DFT results

Task: estimate the r²SCAN result for a Si vacancy with added 4 H near the interface of pseudomorphic Si0.75Ge0.25 on Si(001) (3.4 Å into the Si0.75Ge0.25 from interface 1) (remark: one site in one model; not checked against measurements).
Answer: passivation energy ΔE_pass w.r.t. molecular H2 at EF − E_VBM = Eg/2 in Si0.75Ge0.25 (< 0 if exothermic) -2.38 eV

Task: estimate the HSE result for P on Si's site with added H near the interface of nitrided SiO2 on 4H-SiC(11-20) (2.2 Å into the 4H-SiC from interface 1) (remark: one site in one model; its depth differs with its charge; not checked against measurements).
Answer: ΔE_pass (molecular H2 reference, EF at 4H-SiC midgap, negative if exothermic) 0.51 eV

Task: estimate the HSE result for P_Si with additional H near the SiO2/Si(001) interface of model 3 (distance from interface 1 into the Si: 3.4 Å) (remark: one site in one model; not checked against measurements).
Answer: passivation reaction energy referenced to molecular H2 (EF at Si mid-gap, negative = exothermic) 0.59 eV

Q: What does HISS give for an indium dangling bond with two As neighbours and one O neighbour plus an added H atom, near an Al2O3/InAs(001) (In-terminated) interface (depth 0.5 Å in InAs from interface 2, between its lower cation-terminated (001) face and Al2O3) (remark: one site in one model; a nearby site is lower; a lower state of another sort isn't counted; a lower structure may be missing; not checked against measurements)?
A: The passivation energy ΔE_pass w.r.t. molecular H2 at EF − E_VBM = Eg/2 in InAs (< 0 if exothermic) is 0.57 eV.

Q: What does HSE give for an interfacial N dangling bond backed by two Ga and one Al, with H added, in Si3N4 on the polar faces of Al0.25Ga0.75N (1.1 Å deep in Al0.25Ga0.75N, interface 2, N-face (000-1) Al0.25Ga0.75N/Si3N4) (remark: one site in one model; a lower structure may be missing; not checked against measurements)?
A: The passivation energy ΔE_pass w.r.t. molecular H2 at EF − E_VBM = Eg/2 in Al0.25Ga0.75N (< 0 if exothermic) is -2.33 eV.

Q: What does r²SCAN give for the C-for-O substitution with H introduced near the bixbyite In2O3(001)/amorphous Al2O3 heterointerface (a-Al2O3 side of interface 1, d = 0.4 Å) (remark: one site in one model; includes a wider rearrangement of the stack; the passivant doesn't stay bonded at the defect; an unsure charge correction; not checked against measurements)?
A: The defect passivation energy for atom exchange with H2 molecules at a mid-gap Fermi level in bixbyite-type In2O3 (negative when exothermic) is -1.69 eV.

Task: estimate the r²SCAN result for a regular As–As bond with 2 extra H near the interface of As-terminated In0.5Ga0.5As(001) capped by Al2O3 (bottom As-terminated (001) In0.5Ga0.5As/Al2O3 interface #2, site 1.2 Å into In0.5Ga0.5As) (remark: one site in one model; a lower state of another sort isn't counted; not checked against measurements).
Answer: passivation energy ΔE_pass w.r.t. molecular H2 at EF − E_VBM = Eg/2 in In0.5Ga0.5As (< 0 if exothermic) -0.52 eV

Task: estimate the HISS result for an O vacancy with added 2 H near the interface of HfO2/SiO2 on Si(001) (model 2) (top interface SiO2/Si(001), no. 1, 0.0 Å on the Si side) (remark: one site in one model; not checked against measurements).
Answer: passivation reaction energy referenced to molecular H2 (EF at Si mid-gap, negative = exothermic) -0.40 eV

Q: What does HSE give for a Ga dangling bond (backed by three N) after H addition, near the interface of SiO2 on the polar faces of GaN (0.6 Å deep in GaN, interface 1, Ga-face (0001) GaN/SiO2) (remark: one site in one model; a lower structure may be missing; not checked against measurements)?
A: The passivation energy ΔE_pass w.r.t. molecular H2 at EF − E_VBM = Eg/2 in GaN (< 0 if exothermic) is 0.30 eV.

Task: estimate the HSE result for a V_O–H pair near the orthorhombic Hf0.5Zr0.5O2(100)/amorphous SiO2 heterointerface (1.8 Å from interface 1, on the orthorhombic Hf0.5Zr0.5O2 side) (remark: one site in one model; the defect moves or rebonds away from this site; the passivant doesn't stay bonded at the defect; a nearby site is lower; a lower state of another sort isn't counted; includes a wider rearrangement of the stack; its depth differs with its charge; not checked against measurements).
Answer: passivation reaction energy (negative if exothermic) exchanging atoms with H2 molecules, Fermi level at mid-gap of orthorhombic Hf0.5Zr0.5O2 0.39 eV

Q: What does r²SCAN give for Ge on Ga's site with added H near the interface of Si3N4 on the polar faces of GaN (3.2 Å into the GaN from interface 1, the Ga face, (0001), of GaN against Si3N4) (remark: one site in one model; the passivant doesn't stay bonded at the defect; not checked against measurements)?
A: The passivation energy ΔE_pass w.r.t. molecular H2 at EF − E_VBM = Eg/2 in GaN (< 0 if exothermic) is 0.88 eV.

Task: estimate the HISS result for In on Si's site with added H near the interface of SiO2 on Si0.75Ge0.25(001) strained to Si (3.5 Å into the Si0.75Ge0.25 from interface 1) (remark: one site in one model; not checked against measurements).
Answer: passivation energy ΔE_pass w.r.t. molecular H2 at EF − E_VBM = Eg/2 in Si0.75Ge0.25 (< 0 if exothermic) 0.36 eV

Task: estimate the HISS result for nitrogen on the oxygen site with added hydrogen near the interface of a-Al2O3 on a-In3GaZn2O8 (a-In3GaZn2O8 side of interface 1, d = 0.1 Å) (remark: one site in one model; includes a wider rearrangement of the stack; an unsure charge correction; its depth differs with its charge; the passivant doesn't stay bonded at the defect; not checked against measurements).
Answer: passivation energy with respect to molecular H2 for EF at midgap of amorphous In3GaZn2O8 (exothermic < 0) -1.46 eV

Task: estimate the HISS result for Mg on Ga's site with added H near the interface of Al2O3 on Al0.25Ga0.75N(0001) (3.5 Å deep in Al0.25Ga0.75N, interface 1, Ga-face (0001) Al0.25Ga0.75N/Al2O3) (remark: one site in one model; its depth differs with its charge; not checked against measurements).
Answer: passivation energy ΔE_pass w.r.t. molecular H2 at EF − E_VBM = Eg/2 in Al0.25Ga0.75N (< 0 if exothermic) -0.38 eV

Task: estimate the r²SCAN result for an O vacancy with added H near the interface of amorphous HfO2 on amorphous SiO2 (0.8 Å into the amorphous SiO2 from interface 1) (remark: one site in one model; not checked against measurements).
Answer: passivation energy with respect to molecular H2 for EF at midgap of amorphous HfO2 (exothermic < 0) 0.24 eV

Q: What does HISS give for carbon on the oxygen site with added hydrogen near the interface of a-Al2O3 on a-InGaZnO4 (a-InGaZnO4 side of interface 1, d = 2.8 Å) (remark: one site in one model; includes a wider rearrangement of the stack; an unsure charge correction; the passivant doesn't stay bonded at the defect; its depth differs with its charge; not checked against measurements)?
A: The passivation energy with respect to molecular H2 for EF at midgap of amorphous InGaZnO4 (exothermic < 0) is -1.81 eV.

Q: What does HSE give for an O vacancy with 2 H atoms added near the interface between amorphous Al2O3 and β-Ga2O3(-201) (a-Al2O3 side of interface 2, d = 0.7 Å) (remark: one site in one model; a lower structure may be missing; the passivant doesn't stay bonded at the defect; its depth differs with its charge; not checked against measurements)?
A: The passivation reaction energy (negative if exothermic) exchanging atoms with H2 molecules (Fermi level at mid-gap of β-Ga2O3) is -2.00 eV.

Q: What does HSE give for near-interfacial V_O defect with one H atom added, a-La2O3 on a-SiO2 (a-SiO2 side of interface 1, d = 6.0 Å) (remark: one site in one model; includes a wider rearrangement of the stack; not checked against measurements)?
A: The passivation energy with respect to molecular H2 for EF at midgap of amorphous La2O3 (exothermic < 0) is 0.46 eV.

Task: estimate the r2SCAN+rVV10 result for an O dangling bond (backed by three Hf) with added H near the interface of amorphous HfO2 on monolayer WS2 (1.9 Å into the amorphous HfO2 from interface 1) (remark: one site in one model; a lower structure may be missing; not checked against measurements).
Answer: passivation reaction energy (negative = exothermic) with H2 molecules as the reservoir, EF at mid-gap of monolayer WS2 -1.03 eV